V3Ga in Fm-3m; DFT (PBE); volumetric mass density: 6.64 g cm⁻³; energy relative to the most stable decomposition products: 47 meV atom⁻¹; cohesive energy: 4.82 eV per atom; density of states at the Fermi energy: 0.09 per eV per atom [experiment: V3Ga (A15 (Cr3Si type), Pm-3n): density 6.6 g/cm³]